| Compound | Case | Theory | Remark | Energy with respect to the bulk monoclinic (P21/c) phase and isolated H$_{2}$O at 0 K [meV per cation] |
|---|---|---|---|---|
| vacuum-separated ZrO$_{2}$ (112) slab containing 8 cation planes and constructed from the tetragonal structure (space group P42/nmc) | H$_{2}$O adsorbed on both surfaces at 4 per 37 Å² each, indexed to lattice parameters 3.6, 3.6 and 5.2 Å | r²SCAN on r²SCAN+rVV10 geometries | not checked against measurements; it may have no barrier to the lower form; only metastable | -96.0 |